Simulation summary

crystal & case & method & remark & binding energy E$_{b}$ of the zinc 2p3/2 level with respect to the vacuum level of the surface without adsorbates (calibrated to one measured line) [eV] \\
\hline
wurtzite (B4) ZnO with a bare (10$\bar{1}$0) surface & surface Zn atom (bonded to 3 O, and to O of the adsorbate; level with the adsorbate-free surface's top heavy atom; one of 4 alike) beside the adsorbed product of the step Ti(OiPr)4 → Ti(OiPr)3* + OiPr*, 0.75 nm⁻² coverage & HSE06 ΔSCF on r2SCAN+rVV10 geometries & its lab check passed, but had no case like this; its calibration, in a metal, may not carry over; the product may have lower forms & 1026.34 \\